{"formula": "Mo3PdSe8", "sg": "R-3", "xc": "SevenNet-l3i5 (machine-learned potential)", "volume [Å³/atom]": 20.2}
{"formula": "RhNiAg4", "sg": "Pmmm", "xc": "HSE06 hybrid DFT", "computed band gap [eV]": 0.00}
{"formula": "FeGa", "sg": "P6/mmm", "xc": "MACE-MPA-0 (machine-learned potential)", "elastic constant C44 [GPa]": 58.88, "Poisson's ratio (Hill average)": 0.277, "longitudinal speed of sound in a polycrystal [km/s]": 5.615, "transverse speed of sound in a polycrystal [km/s]": 3.118, "elastic Debye temperature [K]": 417.8}
{"formula": "CsSnF2Br", "sg": "Cm", "xc": "DFT (PBEsol)", "lattice constant a [Å]": 7.022, "lattice constant b [Å]": 7.132, "lattice constant c [Å]": 6.022, "density [g/cm³]": 4.130, "mean distance to the nearest neighbour [Å]": 2.410, "β of the conventional cell [°]": 99.86}
{"formula": "In3AlGa2Sb6", "sg": "P31m", "xc": "AM05", "volume [Å³/atom]": 31.9}
{"formula": "TiNbNi2Zn2", "sg": "P-3m1", "case": "-1% uniaxial strain along [1-100]", "xc": "HSE06 hybrid DFT", "volume [Å³/atom]": 13.4}
{"formula": "wolframite-type MgWO4", "sg": "P2/c", "xc": "PET-OMAD-S (machine-learned potential)", "lowest optical phonon at the zone centre (negative if imaginary) [cm⁻¹]": 96.95}
{"formula": "NbReSSe3", "sg": "P3m1", "xc": "DFT (PBEsol)", "remark": "doubtful: it includes the strain energy of another functional's geometry", "energy of formation [eV/atom]": -0.56}
{"formula": "ordered K0.75Rb0.25I", "sg": "Cmmm", "xc": "DFT (PBEsol)", "bulk modulus [GPa]": 12}
{"formula": "Na3Hg2In3Te8", "sg": "P-4", "xc": "HSE06 hybrid DFT", "energy of formation [eV/atom]": -0.60}
{"formula": "ordered SrNiRuSi1.5Ge0.5", "sg": "C2", "case": "(001) in-plane biaxial strain of -1.5%", "xc": "r2SCAN meta-GGA", "remark": "without LO-TO splitting", "top optical phonon [cm-1]": 421}
{"formula": "Sr2Ca2Bi2S", "sg": "I4/mmm", "case": "-1.5% uniaxial deformation along [001]", "xc": "HSE06 hybrid DFT", "remark": "without LO-TO splitting", "top optical phonon [cm-1]": 386}
{"formula": "MgAuAl", "sg": "F-43m", "xc": "optB88-vdW", "computed band gap [eV]": 0.00}
{"formula": "SnSiO4", "sg": "I-4", "case": "+3% biaxial strain in the (001) plane", "xc": "HSE06 hybrid DFT", "computed smallest direct gap [eV]": 5.363, "energy relative to the unstrained cell [meV/atom]": 2.411, "mean in-plane stress, positive in tension [GPa]": 0.924}
{"formula": "ordered W0.375Mo0.625", "sg": "Fmmm", "xc": "r2SCAN meta-GGA", "volume [Å³/atom]": 15.7}
{"formula": "ordered InAs0.4Sb0.6", "sg": "R3m", "case": "(11-20) in-plane biaxial strain of +0.75%", "xc": "HSE06 hybrid DFT", "computed band gap [eV]": 0.00, "measured": "unstrained InAs0.4Sb0.6 (alloy, F-43m): optical gap = 0.1 eV (298 K, approximate composition of gap minimum; may be raised by Moss-Burstein shift, optical absorption)"}